We ran DFT-LDA on ordered HgBr1.5I0.5 (Cm, No. 8) (at 0.5 GPa) (remark: doubtful: it relaxed to a cell whose proportions differ from the given one's by over 8%) and found that its lowest optical-branch frequency at the BZ center (negative for an imaginary mode) is 20.16 cm^-1.
When K3Sc2AlSb3H3 (R3, No. 146) is calculated with r2SCAN+SOC, the formation energy per atom is -0.55 eV atom⁻¹.